Computed values

BEEF-vdW, on RPBE's structures predicts that the (131) surface plane of PrCuGa2 intermetallic (space group Cmmm) has a H adsorption energy (BEEF-vdW) of -0.27 eV, a S adsorption energy (BEEF-vdW) of -2.19 eV and an E_ads(H) − E_ads(S) (BEEF-vdW) of 1.92 eV.

r2SCAN meta-GGA predicts that zirconium molybdenum silicide (Zr2MoSi2) (space group P4/mbm) has a surface energy for the energetically favored orientation and termination of 2.11 J m-2.

r2SCAN+rVV10, averaged at 300 K gives cristobalite-type BAsO4 (space group I-4) an avg. m_h* of 3.05 m0.

rev-vdW-DF2 predicts that telluronevskite (Bi3TeSe2) (space group P-3m1) has a density ρ of 8.00 g/cm^3, a formation energy with respect to competing phases of 0 meV per atom and an electronic density of states at the Fermi level N(E_F) of 0.05 per eV per atom.

r2SCAN meta-GGA predicts that the (101) surface plane of W11Al4 intermetallic (space group P42/mnm) has a vacuum work function of 4.35 eV.

the study of doping limits (r2SCAN, against HSE06's band edges) predicts that GeO2 (space group P-31m) has a p-type doping limit above the VBM of 0.91 eV and an n-type dopability limit below the conduction-band minimum (CBM) of -1.23 eV.

r2SCAN meta-GGA gives Pd5Al3 intermetallic (space group Pbam) a density ρ of 8.91 g/cm^3, a formation energy with respect to competing phases of 0 meV per atom, an atomization energy per atom of 4.76 eV atom⁻¹ and an electronic density of states at the Fermi level N(E_F) of 0.35 per eV per atom. When it is measured, the density is 9.073 g/cm³ (X-ray).

r2SCAN, against HSE06's band edges gives a P substitutional on Se (P(Se)) in zinc beryllium selenide (ZnBe2Se3) (space group Cc) an E_A − E_V of 0.92 eV and a depth of the defect's deepest level from the nearer band edge of 0.92 eV.